Computed values

When Li₂AgBiI₆ in R3, rhombohedral is calculated with r2SCAN, the atomic volume is 35.5 Å³ per atom. We ran PET-MAD-S 1.6 (machine-learned potential) on LiThNTe in R-3m (remark: without LO-TO splitting) and found that its highest-frequency Γ mode without LO–TO splitting is 514 cm⁻¹. We ran PBEsol on barium thioaluminate (BaAl₂S₄) in I422, tetragonal (remark: without LO-TO splitting) and found that its highest-frequency Γ mode without LO–TO splitting is 507 cm⁻¹. When YAu5 in P4/mmm is calculated with PBEsol, the ΔEf is -0.40 eV per atom.